First-principles data

At the PBEsol on HSE06 geometries level, an aluminum-vacancy complex (Al_Si–Vac_Si) in Si (charge -1, spin 1, about D3d symmetry, nucleus: Si with 3 Si at 2.35 to 2.41 Å and 1 Al at 2.76 Å, with the most spin, mean of 6 alike) (remark: the ground state is unsure) shows an integrated spin magnetization in the atom's Voronoi volume of 0.138 electrons. At the r²SCAN on HSE06 geometries level, B on Si's site next to a vacancy of C in 4H-SiC (space group P63mc) (4H polytype, charge 0, spin 1/2, on the hexagonal site of C and the quasi-cubic site of Si, about Cs symmetry, nucleus: Si with 3 C at 1.88 Å, with the most spin) shows an integrated spin magnetization in the atom's Voronoi volume of 0.413 electrons. At the DD-PBE0 on HSE06 geometries level, interstitial W in monoclinic HfO2 (space group P21/c) (charge +1, spin 1/2, about C1 symmetry, nucleus: Hf with 7 O at 2.07 to 2.31 Å and 1 W at 2.59 Å, 2.59 Å from the atom with the most spin) shows an integrated spin magnetization in the atom's Voronoi volume of 0.010 electrons. According to hybrid DFT (HSE06), As on Si's site next to a vacancy of O in alpha-quartz SiO2 (space group P3221) (charge 0, spin 1/2, about C1 symmetry, nucleus: Si with 3 O at 1.62 to 1.63 Å, with the most spin) has an integrated spin magnetization in the atom's Voronoi volume of 0.518 electrons, a s-orbital spin population in the atom's PAW sphere of 0.108 electrons, an integrated p spin density inside the atomic PAW sphere of 0.137 electrons and a d contribution to the site's PAW-sphere spin magnetisation of 0.019 electrons. At the DD-PBE0 on HSE06 geometries level, interstitial tantalum (Ta_i) in beta-Si3N4 (space group P63/m) (charge 0, spin 1/2, about S6 symmetry, nucleus: Ta with 6 N at 2.44 Å and 6 Si at 2.76 Å, part of the defect and with the most spin) shows an integrated spin magnetization in the atom's Voronoi volume of 0.761 electrons.